Computed values

Calculations on Sr3(BO3)P [#194] with r²SCAN yield a static dielectric constant ε_0 of 11.9.
Calculations on HgCd3Se4 [Pmn21] with r²SCAN and r²SCAN+rVV10 yield a static dielectric constant ε_0 of 12.0.